{"formula": "ZrNb3Ti2Ge4", "sg": "Amm2", "xc": "TPSS", "remark": "doubtful: it includes the strain energy of another functional's geometry", "excess enthalpy over a mechanical mixture of P4/mbm Zr2TiGe2 and P4/mbm Nb2TiGe2 [meV/atom]": -2.467}